DFT results

| Compound | Space group | Method | Computed band gap [eV] |
|---|---|---|---|
| orthorhombic La₅Sn₄ | Pnma | r2SCAN | 0.00 |